Calculated properties

At the r2SCAN meta-GGA level, ScBaGe (P4/nmm) shows a shear modulus of 18 GPa and a Young's modulus of 47 GPa.